Calculated properties

r²SCAN+rVV10 predicts that octafluorocyclobutane adsorbed on dried amorphous SiO2, with strained, exposed Si and 1.4 free OH per nm² (coverage 0.69 per nm², intact) (remark: one small patch, and a learned potential made the glass; the surface is metastable, as it has a lower form) has a surface preparation energy (distortion to the adsorption geometry) of 0.01 eV, an E_def(adsorbate) of 0.02 eV, a ΔE_int of the deformed adsorbate and slab of -0.57 eV and a nonlocal dispersion contribution to the adsorption energy of -0.34 eV.